DFT results

We ran rev-vdW-DF2//r2SCAN+rVV10 on the removal of one surface atom as CO2(g) on H-terminated 4H-SiC(000-1) (one H per top C atom) after adsorption of 2.0 O per nm² (simulation cell with a 0.98 nm² cross-section parallel to the surface) (remark: not checked against measurements; a rebuilt layer, which a real surface needn't reach; an upper bound; on the hexagonally stacked one of this polytype's two terraces) and found that its removal energy (at the easiest site found, with any ligands taken from the surface) is 5.82 eV.